formula	space group	system	functional	result
BaIr2BP	I4mm	-	SevenNet-l3i5 (machine-learned potential)	shear modulus (Hill average) 49.05 GPa; Young's modulus (Hill average) 130.0 GPa; elastic constant C11 253.5 GPa; elastic constant C12 111.5 GPa; elastic constant C13 71.71 GPa; elastic constant C33 152.5 GPa
ZnCd3S3Se	P3m1	at 1 GPa	r2SCAN meta-GGA	lattice constant a 4.077 Å; lattice constant c 13.52 Å; density 4.930 g/cm³; mean distance to the nearest neighbour 2.488 Å; mean distance from the Zn site to its 4 nearest neighbours 2.438 Å